formula	symmetry	case	functional	remark	result
In2GaAl2As5	I-4m2, tetragonal	-	PET-OMAD-S (machine-learned potential)	without LO-TO splitting	highest optical phonon frequency at Γ 363 1/cm
CrMnAs2	Pmn21, orthorhombic	+0.5% biaxial strain in the (100) plane	PBEsol	-	maximum first-shell Cr–neighbour separation r_max 2.887 Å; relative change in the (100) interplanar spacing -0.532 %
Mg3Cd2HgTe6	Cm	+3% uniaxial strain along [100], other dimensions held	HSE06	-	calculated min. direct gap 1.657 eV; strain-induced change in total energy 5.405 meV atom⁻¹; tension-positive uniaxial stress 1.717 GPa
Pb3In2Zn2P4	P-3m1, trigonal	-	PET-OMat-S (machine-learned potential)	-	bulk modulus 49 GPa